Calculated properties

DFT (PBE) gives B2 AuZn ((001) plane strained biaxially by -2%) a lowest zone-center optical phonon frequency (negative if imaginary) of 127.0 cm-1.
MACE-MPA-0+D3(BJ) (machine-learned potential) gives AlNbO$_4$ in P$\bar{4}$m2 a lowest zone-center optical phonon frequency (negative if imaginary) of -49.80 cm-1.
DFT (PBEsol) gives ZrN in P63/mmc (-1% uniaxial strain along [0001]) a lowest zone-center optical phonon frequency (negative if imaginary) of 129.0 cm-1.
LDA+U predicts that MgZnO$_2$ in P4/mmm ((001) plane strained biaxially by +1.5%) has a lowest zone-center optical phonon frequency (negative if imaginary) of 180.5 cm-1.
DFT (LDA) gives CdHgSe$_2$ in P$\bar{4}$m2 ((001) plane strained biaxially by -4.5%) a lowest zone-center optical phonon frequency (negative if imaginary) of 16.90 cm-1.
PET-OMat-S (machine-learned potential) gives thortveitite-type In$_2$Ge$_2$O$_7$ (under uniaxial strain of +1% in the [001] direction, other dimensions fixed) a lowest zone-center optical phonon frequency (negative if imaginary) of 40.27 cm-1.
PET-OMat-S (machine-learned potential) predicts that YCrGe$_2$ in Cmcm has a lowest zone-center optical phonon frequency (negative if imaginary) of -85.53 cm-1.
PET-OMat-S+D3(BJ) (machine-learned potential) gives GaAlPSb in Pmm2 (+1% biaxial strain in the (010) plane) a lowest zone-center optical phonon frequency (negative if imaginary) of 73.47 cm-1.